{"compound": "gas-phase protolysis Cu(P(CH3)3)Cp + HCl → Cu(P(CH3)3)Cl + CpH", "method": "ωB97X-D3(BJ)", "Cu-Cl distance (new bond in the first product) [Å]": 2.11, "Cu-Cl Mayer bond order (new bond in the first product)": 0.97, "Hirshfeld charge on the Cu in the first product [e]": 0.21, "H-C distance (new bond in the second product) [Å]": 1.11, "H-C Mayer bond order (new bond in the second product)": 0.92}